With DD-PBE0 on HSE06 geometries, we obtain for N on O's site next to interstitial H in α-quartz SiO2 (space group P3221) (charge -1, spin 1/2, about C1 symmetry, nucleus: O with 2 Si at 1.60 to 1.62 Å, 3.63 Å from the atom with the most spin) (remark: this charge is never the stable one) an isotropic hyperfine parameter a for ¹⁷O of -10.0 MHz, an anisotropic ¹⁷O hyperfine coupling constant b (A∥ = a + 2b) of -0.42 MHz, a ¹⁷O CQ of -5.37 MHz and a Voronoi spin population of the atom of 0.005 electrons.

With HSE06, we obtain for Va_O in baddeleyite-type hafnium(IV) oxide (charge -2, spin 1, on the O site with 4 Hf at a mean 2.20 Å, about C1 symmetry, nucleus: O with 3 Hf at 2.02 to 2.12 Å, 3.81 Å from the atom with the most spin) (remark: the ground state is unsure) an isotropic hyperfine parameter a for ¹⁷O of -4.10 MHz, an anisotropic ¹⁷O hyperfine coupling constant b (A∥ = a + 2b) of -1.18 MHz, a ¹⁷O CQ of 0.97 MHz, a quadrupolar asymmetry parameter ηQ of 0.80, a Voronoi spin population of the atom of 0.046 electrons and a s-orbital spin population in the atom's PAW sphere of 0.001 electrons.

Calculations on a nearest-neighbor N_O–Va_Al pair in corundum (aluminum(III) oxide) (charge -3, spin 1/2, about C1 symmetry, nucleus: O with 4 Al at 1.84 to 1.99 Å, 2.62 Å from the atom with the most spin) with DD-PBE0 on HSE06 geometries yield an isotropic hyperfine parameter a for ¹⁷O of -16.6 MHz, an anisotropic ¹⁷O hyperfine coupling constant b (A∥ = a + 2b) of -6.38 MHz, a ¹⁷O CQ of 2.41 MHz and a Voronoi spin population of the atom of 0.036 electrons.